Simulation summary

Mn3Nb(PO4)4 [P1], (01-1) surface, ending in half a plane of O over P and O, from the bulk band edges; r²SCAN+U; ionization energy: 7.60 eV
MgPdO3(10-14) surface [R3c], terminated by half a plane of O over O and Mg, from the bulk band edges; HSE06; ionization energy: 8.03 eV
CdGa4Sb4S(01-120) surface [R3m], terminated by Ga4Sb4 over CdS, from the bulk band edges; HSE06; ionization energy: 4.82 eV
ZnAs2 [P21/c], (110) surface, ending in 2 Zn over As, from the bulk band edges; r²SCAN; ionization energy: 4.50 eV